Calculated properties

crystal & symmetry & method & result \\
\hline
Y8CP3Te4 & R-3m & r2SCAN+rVV10 & states at Fermi level with spin-orbit coupling 0.35 per eV per atom \\
ZrAg5 & C2/m & r2SCAN & resistivity times mean free path along worst axis 19.2 ×10⁻¹⁶ Ω m² \\
BiMnIn2S6 & P-1 & r2SCAN & bulk over shear modulus 2.81; longitudinal sound speed 4.19 km/s; transverse sound speed 2.06 km/s; mean sound speed 2.31 km/s; Debye temperature 238 K; minimum lattice thermal conductivity 0.55 W/(m K) \\
Li3IBr2 & Cc & HSE06 & calculated band gap 5.55 eV \\
ZnRh2O4 & Fd-3m & r2SCAN & electrons per atom (filled shells, Zn 3d) 9.9; band centre from the valence band top (filled shells, Zn 3d) -6.05 eV; electrons per atom (filled shells, Rh 4d) 7.3; band centre from the valence band top (filled shells, Rh 4d) -2.26 eV; electrons per atom (filled shells, O 2p) 5.0; band centre from the valence band top (filled shells, O 2p) -4.87 eV \\
Sc6Si2SbSe3 & C2/m & r2SCAN & unscreened plasma energy of free electrons 3.14 eV; least unscreened plasma energy over polarisations 2.94 eV; lowest plasmon 17.13 eV; interband onset 0.50 eV; sunlight absorbed by an opaque piece 58 %; daylight through a 10 nm film 37 % \\
Ca2NiIr3Sb4 & P-4m2 & r2SCAN & mean Bader basin volume (Ca) 14.4 Å³; mean Bader basin volume (Ni) 16.2 Å³; mean Bader basin volume (Ir) 25.8 Å³; mean Bader basin volume (Sb) 22.5 Å³ \\
FeNiPd4 & Cmmm & r2SCAN & site moments (Fe) 3.49 μB; site moments (Ni) 1.00 μB \\